Calculated properties

With r2SCAN+rVV10 with HSE06 band edges, we obtain for 1L-PtSeTe/1L-W$_{0.75}$Mo$_{0.25}$S$_{2}$ (remark: this method failed a lab check: barrier for holes) a valence band offset of W0.75Mo0.25S2 with respect to PtSeTe of -1.06 eV.

Calculations on PtS2 on SnS with r2SCAN+rVV10 with HSE06 band edges (remark: this method failed a lab check: barrier for holes) yield a valence band offset of SnS with respect to PtS$_{2}$ of 1.42 eV.